DFT results

Calculations on AuIn2 [Fm-3m] (at 1 GPa) with PBEsol (remark: without LO-TO splitting) yield a highest-frequency Γ mode without LO–TO splitting of 125 cm⁻¹.

With PET-OMAD-S (machine-learned potential), we obtain for LiBaBi [No. 194] (remark: without LO-TO splitting) a highest-frequency Γ mode without LO–TO splitting of 315 cm⁻¹.